[r2SCAN+rVV10] 8-formula-unit perovskite SrZrO3 cell containing 2 N in place of O and 1 vacant O site, stress-free P1 structure, lowest-energy arrangement identified (remark: not checked against measurements): relative contribution of O orbitals to the CB edge = 0.22, relative contribution of N orbitals to the CB edge = 0.10